First-principles data

FrLi2AgS2 in C2/m | DFT-HSE06 | mean distance from Li to its 2 nearest neighbours: 2.251 Å | mean distance from Ag to its 2 nearest neighbours: 2.344 Å